With PBEsol + Landauer transport, we obtain for the Ta-decorated Σ5 (210)[001] symmetric tilt grain boundary in bcc Mo (substituted for Mo, areal solute concentration 1.13 atoms/nm²) (remark: the same calculation in r2SCAN missed its lab check on pure metals' clean boundaries; may not be converged) a specific resistance added to the clean boundary's of -0.002 fΩ m², a specific resistance of 0.906 fΩ m², a mean electron reflection probability of 53.1 % and a Landauer conductance per area of 0.5868 ×10¹⁵ S/m².